{"compound": "CaCuP", "space_group": "P63/mmc", "system": "Ca_i defect, growth conditions giving the lowest defect formation energy", "method": "r2SCAN with HSE06 band edges", "remark": "further charges may be stable", "formation energy (charge +2, Fermi level at VBM) [eV]": 4.80, "formation energy (charge +1, Fermi level at VBM) [eV]": 5.07, "formation energy (charge 0, Fermi level at VBM) [eV]": 5.45}
{"compound": "MnFeO(BO3)", "space_group": "Pnma", "system": "(110) face, terminated by a half layer of O, with B beneath, from the bulk band edges", "method": "r2SCAN+U", "VBM depth below vacuum [eV]": 4.75}
{"compound": "HfZrN2", "space_group": "R-3m", "system": "(10-14) surface, ending in HfZrN2 over HfZrN2", "method": "r2SCAN", "WF [eV]": 2.10}
{"compound": "lead tetraborate (PbB4O7)", "space_group": "Pmn21", "system": "H_i defect, growth conditions giving the lowest defect formation energy", "method": "r2SCAN with HSE06 band edges", "formation energy (charge +1, Fermi level at VBM) [eV]": -1.51, "formation energy (charge -1, Fermi level at VBM) [eV]": 6.74}
{"compound": "ZnInGeAs3", "space_group": "Cm", "system": "Al_Zn defect, growth conditions giving the lowest defect formation energy", "method": "r2SCAN+rVV10 with HSE06 band edges", "remark": "further charges may be stable", "defect formation energy E^f for a mid-gap Fermi level [eV]": 0.02}
{"compound": "orthorhombic Ag3Sn(001)", "system": "terminated by 2 Ag, with AgSn beneath", "method": "r2SCAN", "direction-averaged surface stress (tensile positive) [N/m]": 0.6}
{"compound": "AgCuHgGeTe4", "space_group": "I-4", "system": "(001) surface, ending in half a plane of Te over HgGe", "method": "r2SCAN+rVV10", "WF [eV]": 4.83}
{"compound": "YIrGe2(001)", "space_group": "Immm", "system": "terminated by a half layer of Y, with 2 Ge beneath", "method": "r2SCAN", "direction-averaged surface stress (tensile positive) [N/m]": -0.8}
{"compound": "VTeSe4", "space_group": "P-1", "method": "r2SCAN+rVV10", "energy per unit area required to peel a layer from the bulk [meV Å⁻²]": 23.0, "exfoliation energy [meV/atom]": 105, "Fermi-level DOS of the isolated layer [per eV per atom]": 0.41, "single-layer work function Φ [eV]": 5.24, "net moment μ_net of the free-standing layer [μB per formula unit]": 0.60}
{"compound": "Nb3Si", "space_group": "I-4", "system": "As at infinite dilution", "method": "r2SCAN", "remark": "it replaces Si", "solution enthalpy at the solid solubility limit [eV]": -0.21, "misfit volume ΔV [Å³ per solute atom]": 1.5}
{"compound": "diamond cubic silicon", "space_group": "Fd-3m", "system": "P_Si-B_Si", "method": "HSE06", "total magnetization for charge state q = 0 [μ_B]": 0}
{"compound": "Sr9Cu2Zn4O14", "space_group": "C2/m", "system": "v_O defect, crystallographic site 4i, (x, y, z) = (0.08, 0, 0.59)", "method": "r2SCAN with HSE06 band edges", "no-phonon line energy for electron trapping by the defect in charge state +2 [eV]": 1.84, "d_FC (electron capture, initial charge state +2) [eV]": 0.85, "avg. phonon energy (e⁻ capture at q = +2) [meV]": 35, "lower bound to the Huang-Rhys S factor for electron capture at a centre in charge state +2": 24.5, "classical energy barrier to non-radiative electron capture by the defect in charge state +2 [eV]": 0.29, "peak photon energy emitted if electron capture by the +2 charge state is radiative [eV]": 0.99}
{"compound": "Ba3V2Se8(10-11)", "space_group": "R-3m", "system": "terminated by a half layer of Ba, with BaSe beneath", "method": "r2SCAN+rVV10", "vertical relaxation of surface barium (negative towards the centre of the slab) [angstrom]": -0.96}
{"compound": "Bi12GeO20", "space_group": "I23", "system": "v_O defect, 8c site at fractional coordinates (0.1, 0.1, 0.1), growth optimized for forming this defect", "method": "r2SCAN with HSE06 band edges", "remark": "further charges may be stable", "defect formation energy E^f for a mid-gap Fermi level [eV]": 0.33}
{"compound": "NaYbP2S6(001)", "space_group": "P-1", "system": "terminated by S (out of PS), with S and P beneath", "method": "r2SCAN+rVV10", "direction-averaged surface stress (tensile positive) [N/m]": 0.0}
{"compound": "BaLaSi2", "space_group": "Cmcm", "system": "(010) surface, ending in Ba over 2 Si", "method": "r2SCAN", "WF [eV]": 2.14}